DFT results

compound & space group & case & theory & result \\
\hline
Rh3Ni2Pt2 & Cmcm & - & GGA-PBEsol & total magnetic moment per atom 0.34 μ_B/atom \\
Cd₈Se₅Te₃ & Pm & neutral vacancy on the Cd sublattice (VCd) (site 4 of 8), vs. pure elements, 32 atoms/cell & r²SCAN & E_f 3.26 eV \\
Pb5S2Se3 & C2/m & neutral Pb-on-S antisite, 30-atom cell & r²SCAN & average outward displacement of the defect's nearest neighbors 0.124 angstrom; largest host-atom relaxation distance 0.154 angstrom \\
Sr₂CdO₃ & Immm & neutral F in an interstitial position (Fᵢ), supercell of 30 atoms & HSE06 & largest host-atom relaxation distance 0.607 angstrom \\
CsNaTe(100) surface & P4/nmm & film 10.5 angstroms in thickness & r²SCAN & valence band maximum below the vacuum level 3.70 eV \\
BPSe4 & I-4 & - & TM & me* 0.96 m0 \\
Ba₃Zr₂TaO₉ & P3̄m1 & neutral Ba antisite on the Zr site (BaZr), supercell of 30 atoms & r²SCAN & average outward displacement of the defect's nearest neighbors 0.266 angstrom; largest host-atom relaxation distance 0.886 angstrom \\
CaLa2Te3 & P-3m1 & (10-10) surface, 15.5 Å film & v2-sregTM & DOS near EF (about ±0.2 eV) 0.645 states/eV per atom \\